Calculated properties

- AlAs4CuSi2 (I-4): r2SCAN with spin-orbit coupling r2SCAN overall share of valence-band-edge spins along a single axis 50 %, conduction-band-edge spin splitting calculated with r²SCAN 0.000 meV, CBM k-linear spin-splitting strength (r2SCAN+SOC) 0.03 eV Å, Rashba contribution to the spin texture at the conduction band edge (r2SCAN) 0.00 %, r2SCAN VBM valley splitting 0.000 meV